Calculated properties

| crystal | symmetry | case | method | volume [Å³ per atom] |
|---|---|---|---|---|
| SnCdS2 | R3m, No. 160 | +1.5% uniaxial strain along [1-100] | PET-OMAD-S+D3(BJ) (machine-learned potential) | 24.9 |